Simulation summary

Crystal, Space group, Case, Theory, Result
AlSiS3, C2/m, -, r2SCAN+rVV10, magnetic moment 0.00 μB/atom
W6B2Se6S9, P31m, -, "r2SCAN+rVV10 with the gap of HSE06, with independent particles", maximum principal index of refraction at λ = 1550 nm 3.42
Ga5Si2As5Te4, C222, -, r2SCAN+rVV10, magnetic moment 0.00 μB/atom
boron nitride, P63/mmc, carriers: holes, "PBEsol, with HSE06's band energies", percentage of hole resistivity due to acoustic phonon scattering (rounded to the nearest 5%) 60 %; HSE06 valence-band density-of-states mass 6.37 m_e
PbTi3O7, C2, -, DFT (r2SCAN), enthalpy of formation -2.92 eV per atom
CaCuPt2O6, C2/m, -, hybrid DFT (HSE06), "phonon mean free path at 50% cumulative lattice thermal conductivity at 300 K (BTE, HSE06) 64.8 nm; Γ_4ph/Γ_total of heat-carrying modes (300 K, BTE, HSE06) 4.8 %"
cinnabar (mercury sulfide), P3221, -, r2SCAN+rVV10, shear modulus 15 GPa; Young's modulus (Y) 37 GPa
Mg3B4O, R-3m, -, linear response in r2SCAN, total EPC strength 0.67